Simulation summary

LiBaZnF6 (P312) by mBEEF → volume 14.7 Å³ per atom
AuTiZr2 (P4/mmm, No. 123) by r²SCAN → volume 20.0 Å³ per atom